Simulation summary

MoCoSi(1 0 0) slab (#62), slab thickness = 12.1 Å by DFT (PBE) → work function 4.8 eV
TiIrO4(0 1 0) slab (#65), slab thickness = 6.5 Å by DFT (PBE) → electronic DOS in a window of about ±0.2 eV centered on the Fermi energy 0.648 states/eV per atom
beta-SiC(1 1 0) slab, 15.5 Å layer with hydrogen surface passivation by DFT (LDA) → calculated Eg^dir 1.730 eV; vs measured: bulk SiC (cubic, F-43m): smallest direct gap 6.0 eV (300 K)
AuSn2 (#225), neutral tin self-interstitial, 24-atom simulation cell by BLYP → electronic DOS in a window of about ±0.4 eV centered on the Fermi energy 0.475 states/eV per atom
ordered Ba2Hg0.5Cd0.5Sn (#166) by PET-MAD-S 1.6 (machine-learned potential) → formation energy per atom -0.7 eV atom⁻¹
ordered GaTe0.25Se0.5S0.25 (#10) by PET-OMat-S+D3(BJ) (machine-learned potential) → compression modulus 30 GPa
LiF (Fm-3m), (001) surface, 4.0 Å film by DFT (PBEsol) → nearest-neighbor distance averaged over all atoms 1.977 Å, geometric slab thickness excluding atomic radii 2.054 Å, shortest nearest-neighbor distance 1.977 Å
layered hexagonal AlN(0001) slab, slab thickness = 10.5 Å by SCAN (remark: doubtful: it includes the strain energy of another functional's geometry) → surface formation energy 1.0 J/m^2
Mn2P2Se5S, sheet by DFT (PBEsol) (remark: not the ground state) → maximum local spin moment 3.929 Bohr magnetons
RbInBr4(0 1 0) slab (#14), slab thickness = 10.8 Å by HSE06@PBE → calculated Eg^dir 3.741 eV
Ta3WMo2 (#38) by DFT (PBEsol) → formation energy per atom -0.1 eV atom⁻¹
rock salt MgO(1 1 0) slab, slab thickness = 6.0 Å by PBE0@PBE → E_vac − E_CBM 2.2 eV; vs measured: MgO (Fm-3m): electron affinity 1 eV